1. low-density amorphous InGaZnO4 (4.75 g/cm³), O atom (bonded to 1 In and 3 Zn at 1.93 to 2.18 Å), defect-free quenched configuration #1: DFT-r2SCAN (remark: such values missed their lab check; a learned potential made the glass) ¹⁷O quadrupole coupling constant (C_Q) 2.05 MHz, quadrupole asymmetry parameter η 0.80